## Sr3PbSe2S2 [No. 123], start: r²SCAN, carriers: holes
G0W0 from r2SCAN, with spin-orbit coupling where it matters, averaged at 300 K, over all directions results
average effective mass of holes in one-shot GW: 0.17 m0